Computed values

TASK on r²SCAN+rVV10 geometries predicts that R3m γ-InSe with 2% Br_Se (Br concentration 3.4×10²⁰ cm⁻³) (layered bulk, ordered neutral dopant array, 3m site with 3 nearest In in its layer's upper half along z, undoped-host r2SCAN+rVV10 cell, no SOC) (remark: not checked against measurements; another form is close in energy, and other methods may prefer it) has a VBM shift upon doping, with host-core alignment of -0.034 eV, an unfolded spectral weight of the valence band maximum of 98 %, a Br character of the VBM of 0.4 %, a CBM energy of the doped crystal relative to the pristine CBM, after alignment at the host cores of -0.056 eV, a spectral weight retained by the conduction band edge of 98 % and a CBM weight on Br of 1.0 %. r²SCAN gives cubic SrTiO₃ (Pm-3m) doped with La on 12.5% of the Sr sites (2.1×10²¹ cm⁻³) (without spin-orbit coupling, periodic arrangement of neutral dopant atoms, undoped bulk r2SCAN cell dimensions) (remark: not checked against measurements; forms that distort the whole host were lower) a VBM shift upon doping, with host-core alignment of -0.133 eV, an unfolded spectral weight of the valence band maximum of 99 %, a La character of the VBM of 0.6 %, a CBM energy of the doped crystal relative to the pristine CBM, after alignment at the host cores of 0.096 eV, a spectral weight retained by the conduction band edge of 100 % and a CBM weight on La of 0.6 %. HSE06 on r²SCAN geometries predicts that rutile GeO₂:Mo (P42/mnm) with Mo_Ge on 6.25% of Ge sites, 2.2×10²¹ cm⁻³ (without spin-orbit coupling, periodic arrangement of neutral dopant atoms, undoped bulk r2SCAN cell dimensions) (remark: not checked against measurements) has a VBM shift upon doping, with host-core alignment of -0.021 eV, an unfolded spectral weight of the valence band maximum of 99 %, a Mo character of the VBM of 0.1 %, an exchange splitting of the valence band maximum (minority minus majority spin) of 0.020 eV, a CBM energy of the doped crystal relative to the pristine CBM, after alignment at the host cores of 0.282 eV and a spectral weight retained by the conduction band edge of 91 %. TASK on r²SCAN geometries predicts that BP (F-43m) with Ge on 6.25% of the B sites (2.7×10²¹ cm⁻³) (periodic array of neutral dopants, at the undoped r2SCAN lattice, no spin-orbit coupling) (remark: not checked against measurements) has a VBM shift upon doping, with host-core alignment of -0.041 eV, an unfolded spectral weight of the valence band maximum of 97 %, a Ge character of the VBM of 4.1 %, a CBM energy of the doped crystal relative to the pristine CBM, after alignment at the host cores of -0.248 eV, a spectral weight retained by the conduction band edge of 91 % and a CBM weight on Ge of 8.6 %.